Formula & Space group & Case & Theory & Remark & Result \\
\hline
C$_{10}$H$_{24}$Cu$_{2}$N$_{4}$O$_{8}$ & P-1 & under 8 GPa & GW (G₀W₀@r2SCAN) & not the ground state & calculated band gap 4.10 eV \\
ordered In$_{0.2}$Ga$_{0.8}$P$_{0.2}$As$_{0.8}$ & R3m & - & r²SCAN & - & energy of formation -0.42 eV per atom \\
ordered Mg$_{0.5}$Zn$_{0.5}$Co$_{2}$S$_{4}$ & F-43m & - & PBEsol+DMFT & - & largest lasting moment of a d shell in the paramagnet 0.018 μB; largest instantaneous moment of a d shell 1.260 μB \\
Mn$_{2}$CuIn$_{3}$ & P4/mmm & - & SOGGA & - & density of states within about 0.2 eV of the Fermi level 0.486 states/eV per atom; spin polarisation near the Fermi level -15.31 %; largest spin moment on one atom 3.017 μB \\
alpha-WB & I41/amd & -0.5% biaxial strain in the (110) plane & r²SCAN & - & strain normal to the (110) plane 0.292 % \\
Fe$_{6}$C$_{3}$N$_{2}$ & R-3m & under 4 GPa & GGA-PBEsol & - & volume 8.8 Å³ per atom \\
Mo$_{4}$IrCoSi$_{2}$ & P-4m2 & - & r²SCAN & - & energy of formation -0.08 eV per atom \\
ScSiSe$_{3}$ & R-3 & - & PET-MAD-S 1.6+D3(BJ) (machine-learned potential) & - & bulk modulus 32 GPa \\
HMnOI & Pmc2$_{1}$ & -2% isotropic strain within the (010) plane & GGA-PBEsol & - & net moment 0.00 μB per atom \\
CaLaPd$_{2}$As$_{2}$ & P-3m1 & (0001)-plane biaxial strain: -2.25%, cell clamped out of plane & GGA-PBEsol & - & density of states within about 0.2 eV of the Fermi level 0.256 states/eV per atom; energy relative to the unstrained cell 20.76 meV/atom; mean in-plane stress, positive in tension -7.330 GPa \\
TiVFeCo & F-43m & - & TPSS & - & density of states within about 0.2 eV of the Fermi level 0.875 states/eV per atom; mean Fermi velocity 2.309 10⁵ m/s; spin polarisation near the Fermi level 64.08 %; largest spin moment on one atom 1.158 μB \\
ordered Sc$_{0.75}$In$_{0.25}$N & C2/c & (001)-plane biaxial strain: +3%, cell clamped out of plane & r²SCAN & - & mean distance to the nearest neighbour 2.274 Å; shortest distance from N to its first shell of neighbours 2.247 Å; longest distance from N to its first shell of neighbours 2.379 Å \\
InAl2NAs2 & P3m1 & - & r²SCAN & - & density 4.597 g/cm³; mean distance to the nearest neighbour 2.260 Å; lattice constant a 3.799 Å; lattice constant c 19.23 Å; mean distance from the Al site to its first shell of neighbours 2.288 Å \\
Ir$_{2}$HgGa & Fm-3m & - & AM05 & doubtful & density of states within about 0.4 eV of the Fermi level 0.448 states/eV per atom \\
Zn4P6N12S & I-43m & - & HSE & - & volume 11.9 Å³ per atom \\
CaAgBi$_{2}$ & P4/nmm & - & GGA-PBEsol & - & elastic constant C33 68.84 GPa; elastic constant C44 15.86 GPa; Poisson's ratio (Hill average) 0.329; longitudinal speed of sound in a polycrystal 2.925 km/s; transverse speed of sound in a polycrystal 1.477 km/s; elastic Debye temperature 166.2 K \\
WMoO6 & R3m & - & HSE & - & lattice constant a 5.389 Å; lattice constant c 13.35 Å; density 5.576 g/cm³; mean distance to the nearest neighbour 1.763 Å \\
Cr$_{2}$ZrTi$_{2}$CP$_{4}$ & Imm2 & - & PET-OMat-S (machine-learned potential) & without LO-TO splitting & top optical phonon 547 cm⁻¹ \\
Nb$_{3}$MoAs$_{6}$ & Cm & - & HSE & - & density of states within about 0.2 eV of the Fermi level 0.268 states/eV per atom \\
ordered Fe$_{3}$Sn$_{0.5}$Si$_{0.5}$ & P4/mmm & ferromagnetic (100) sheets with alternating magnetization & r²SCAN & - & net moment 0.06 μB per atom \\
TiVF$_{6}$ & I4/mmm & - & rSCAN & doubtful: it includes the strain energy of another functional's geometry & energy of formation -3.53 eV per atom \\
C$_{6}$H$_{14}$N$_{4}$O$_{4}$S$_{2}$ & P-1 & under 1 GPa & rVV10 & - & calculated band gap 2.21 eV \\
V2NbCu3 & P4/mmm & - & HSEsol & - & calculated band gap 0.00 eV \\
Y$_{2}$Pd$_{6}$In & P-3m1 & - & SevenNet-0 (machine-learned potential) & - & elastic constant C44 2.40 GPa; Poisson's ratio (Hill average) 0.457 \\